Simulation summary

Q: What does DD-PBE0 on HSE06 geometries give for a nearest-neighbor C_O–Nb_Zr pair in monoclinic ZrO2 (space group P21/c, no. 14) (charge 0, spin 1/2, on the O site with 4 Zr at a mean 2.21 Å, about C1 symmetry, nucleus: O with 3 Zr at 2.14 to 2.27 Å and 1 Nb at 2.33 Å, 2.63 Å from the atom with the most spin) (remark: this charge is never the stable one)?
A: The ¹⁷O isotropic hyperfine coupling constant is -15.4 MHz, the electron–nuclear dipolar coupling constant T for ¹⁷O (A∥ = A_iso + 2T) is -4.77 MHz, the ¹⁷O quadrupole coupling constant is -1.54 MHz and the local spin population from Voronoi analysis is 0.030 electrons.

Task: estimate the r2SCAN on HSE06 geometries result for a nearest-neighbor Ba_Hf–V_O pair in monoclinic HfO2 (charge -1, spin 1/2, on the O site with 3 Hf at a mean 2.08 Å, about C1 symmetry, nucleus: O with 4 Hf at 2.14 to 2.29 Å, 2.14 Å from the atom with the most spin) (remark: in a test radical the isotropic part was over 25% off the all-electron value).
Answer: ¹⁷O isotropic hyperfine coupling constant -26.3 MHz and electron–nuclear dipolar coupling constant T for ¹⁷O (A∥ = A_iso + 2T) -2.34 MHz

Task: estimate the DD-PBE0 on HSE06 geometries result for Ga on Al's site next to interstitial O in alpha-Al2O3 (space group R-3c) (charge -1, spin 1/2, about C1 symmetry, nucleus: O with 3 Al at 1.81 to 1.96 Å and 1 Ga at 1.91 Å, 3.86 Å from the atom with the most spin) (remark: this charge is never the stable one).
Answer: ¹⁷O isotropic hyperfine coupling constant -28.0 MHz, electron–nuclear dipolar coupling constant T for ¹⁷O (A∥ = A_iso + 2T) -7.63 MHz, ¹⁷O quadrupole coupling constant -2.55 MHz and local spin population from Voronoi analysis 0.041 electrons

Q: What does DD-PBE0 on HSE06 geometries give for La on Hf's site next to Ta on Hf's site in HfZrO4 (space group Pc) (polar orthorhombic phase, Hf and Zr in alternate (001) planes, charge -1, spin 1/2, about C1 symmetry, nucleus: O with 1 Ta at 2.14 Å, 2 Zr at 2.15 to 2.26 Å and 1 Hf at 2.26 Å, 2.14 Å from the atom with the most spin)?
A: The ¹⁷O isotropic hyperfine coupling constant is 1.73 MHz, the electron–nuclear dipolar coupling constant T for ¹⁷O (A∥ = A_iso + 2T) is -3.88 MHz, the ¹⁷O quadrupole coupling constant is 0.91 MHz and the local spin population from Voronoi analysis is 0.044 electrons.